Within rev-vdW-DF2, an ordered monolayer of the carboxylic acid C12H24O3 (R-COOH → RCOO* + ½ H2, R = 11-hydroxyundecyl) on clean W(110) single-crystal surface (areal density 3.54 nm⁻², 1-molecule supercell) (remark: this kind of calculation missed its lab check; a carboxylate has bent over, and binds through its carbon too) is found to have a ML thickness (top atom of uncoated substrate to top atom of film, leaving out H) of 10.9 Å.
Within rev-vdW-DF2, an ordered monolayer of the phosphonic acid C10H6F17O3P (R-PO(OH)2 → RPO3H* + H*, R = 1H,1H,2H,2H-perfluorodecyl, H* on a surface anion) on bare Cu2O(111) (2.15 molecules per nm², 2 per cell) (remark: this kind of calculation missed its lab check; a non-stoichiometric surface may be more stable; a proton has passed between the heads, so the equation gives their average form; includes a rearrangement of the surface) is found to have a ML thickness (top atom of uncoated substrate to top atom of film, leaving out H) of 10.5 Å.
Within rev-vdW-DF2, an ordered monolayer of the phosphonic acid C11H26NO3P (R-PO(OH)2 → RPO3H* + ½ H2, R = 11-aminoundecyl) on bare Ru(0001) (4.54 molecules per nm², 2 per cell) (remark: this kind of calculation missed its lab check) is found to have a ML thickness (top atom of uncoated substrate to top atom of film, leaving out H) of 14.8 Å.
Within rev-vdW-DF2, an ordered monolayer of the carboxylic acid C13H26O2 (R-COOH → RCOO* + ½ H2, R = dodecyl) on bare Cu(100) (4.51 molecules per nm², 2 per cell) (remark: this kind of calculation missed its lab check) is found to have a ML thickness (top atom of uncoated substrate to top atom of film, leaving out H) of 15.1 Å.
An ordered monolayer of the thiol C18H38S (R-SH → RS* + H*, R = octadecyl, H* on a surface anion) on clean anatase TiO2(101) surface (areal density 5.17 nm⁻², 2-molecule supercell) was studied in rev-vdW-DF2 (remark: this kind of calculation missed its lab check; not every molecule is bonded to the surface; protons moved, so the layer isn't quite the equation's product), where its ML thickness (top atom of uncoated substrate to top atom of film, leaving out H) equals 22.8 Å.
An ordered monolayer of the amine C12H27N (R-NH2 → RNH2*, R = dodecyl) on bare monoclinic HfO2(001) substrate (areal density 3.79 nm⁻², 1-molecule supercell) was studied in rev-vdW-DF2 (remark: this kind of calculation missed its lab check), where its ML thickness (top atom of uncoated substrate to top atom of film, leaving out H) equals 11.1 Å.
Within rev-vdW-DF2, an ordered monolayer of the alkyne C8H6 (Si-H* + R-C≡CH → Si-CH=CHR*, R = phenyl) on Si(111), with one H on each top Si atom (3.91 molecules per nm², 2 per cell) (remark: this kind of calculation missed its lab check) is found to have a ML thickness (top atom of uncoated substrate to top atom of film, leaving out H) of 6.9 Å.
An ordered monolayer of the thiol C6H6S (R-SH → RS* + H*, R = phenyl, H* on a surface anion) on clean α-Al2O3(0001) surface (areal density 3.41 nm⁻², 2-molecule supercell) was studied in rev-vdW-DF2 (remark: this kind of calculation missed its lab check), where its ML thickness (top atom of uncoated substrate to top atom of film, leaving out H) equals 4.9 Å.
Within rev-vdW-DF2, an ordered monolayer of the phosphonic acid C11H25O4P (R-PO(OH)2 → RPO3H* + ½ H2, R = 11-hydroxyundecyl) on clean Co(0001) single-crystal surface (areal density 3.81 nm⁻², 1-molecule supercell) (remark: this kind of calculation missed its lab check) is found to have a ML thickness (top atom of uncoated substrate to top atom of film, leaving out H) of 12.5 Å.
An ordered monolayer of the thiol C11H24OS (R-SH → RS* + ½ H2, R = 11-hydroxyundecyl) on bare TiN(100) (4.48 molecules per nm², 2 per cell) was studied in rev-vdW-DF2 (remark: this kind of calculation missed its lab check), where its ML thickness (top atom of uncoated substrate to top atom of film, leaving out H) equals 13.7 Å.
Within rev-vdW-DF2, an ordered monolayer of the phosphonic acid C12H27O3P (R-PO(OH)2 → RPO3H* + ½ H2, R = dodecyl) on clean Ta(110) single-crystal surface (areal density 4.35 nm⁻², 1-molecule supercell) (remark: this kind of calculation missed its lab check) is found to have a ML thickness (top atom of uncoated substrate to top atom of film, leaving out H) of 15.5 Å.
An ordered monolayer of the alkyne C12H5F17 (R-C≡CH → RCC* + ½ H2, R = 1H,1H,2H,2H-perfluorodecyl) on clean Mo(110) single-crystal surface (areal density 3.58 nm⁻², 1-molecule supercell) was studied in rev-vdW-DF2 (remark: this kind of calculation missed its lab check), where its ML thickness (top atom of uncoated substrate to top atom of film, leaving out H) equals 13.9 Å.